When Zr_Pt (next to 12 Pt) in CuPt7 (space group #225) (site fraction 1/28) is calculated with r2SCAN, the lattice constant a is 7.838 Å, the mean distance from the doped site to its 12 nearest neighbours is 2.769 Å and the change in volume per atom is 1.001 %.
When Ag4SrZn (space group #187) is calculated with r2SCAN, the lattice constant a is 5.759 Å and the lattice constant c is 4.400 Å.